HSE predicts that UPtKS3 [Cmcm, No. 63] has a calculated direct band gap of 0.66 eV. r²SCAN+rVV10 gives Tl4GeSe4 [C2/c, No. 15] an electron effective mass mn* (density of states) of 0.48 m_0, a CB effective density of states at 300 K of 8.3e+18 cm^-3, an energy difference between the first and second conduction bands of 0.21 eV, a hole effective mass mp* of 0.71 m_0, a valence-band density-of-states effective mass of 0.64 m_0 and a Nv at 300 K of 1.3e+19 cm^-3. r²SCAN gives Ti2IrAu [P4/mmm] a DOS at EF of 0.85 per eV per atom. r²SCAN+rVV10 shifted to the HSE06 gap gives CuSn(NH3)2(OH)6 [P-1] a zero-frequency electronic refractive index of 1.64, a high-frequency dielectric constant of 2.69, a real part of the complex refractive index at 589 nm of 1.66, a long-wavelength birefringence of 0.049, an optical birefringence at 589 nm of 0.055 and an Abbe's number of 56.